Computed values

DFT-PBEsol gives MnFe3Co(010) (No. 44) (5.2 Å thick film) an electron work function of 4.9 eV.
DFT (r2SCAN) gives ordered Mg0.2Zn0.8Rh(110) (No. 123) (8.5 Å thick film) an electron work function of 4.7 eV.
TASK gives the (11-20) surface of SrGaSiH (P3m1) (6.2 Å film) (remark: doubtful) an electron work function of 3.7 eV.
DFT-PBEsol predicts that Ru2PtAl3(100) (No. 65) (8.4 Å thick film) has an electron work function of 4.9 eV.
DFT (r2SCAN) gives MnIr2Ni6(001) (No. 2) (16.2 Å thick film) (remark: not the ground state) an electron work function of 4.4 eV.
DFT (r2SCAN) predicts that Sb substituting for Se (SbSe) (site 2 of 3) in a sheet of PtSSe (1/9 substitution) (remark: doubtful) has an electron work function of 5.5 eV.
hybrid DFT (HSE06) predicts that MgSc2Sn2(100) (No. 127) (7.4 Å thick film) has an electron work function of 3.5 eV.
hybrid DFT (HSE06) predicts that the (110) surface of Ra2SrPtO6 (Fm-3m) (9.1 Å film) has an electron work function of 5.0 eV.